tetragonal Sr5S4Te (space group I4/m, no. 87) / BEEF-vdW / volume: 30.4 Å³/atom
rhombohedral VGaF6 (space group R-3, no. 148), ε_biax = +2.25% in the (0001) plane / r2SCAN / volume: 12.4 Å³/atom
InAlB2N4 (space group Pm) / PBEsol / volume: 9.0 Å³/atom
monoclinic NiCuAg3 (space group Cm, no. 8), under an applied pressure of 16 GPa / EAM (force field) / volume: 13.7 Å³/atom